First-principles data

NbTi2Si2C5 in P3m1, neutral C-on-Si antisite (site 1 of 2), 30-atom cell; PBEsol; N(E) within ~0.4 eV of EF 0.292 states/eV per atom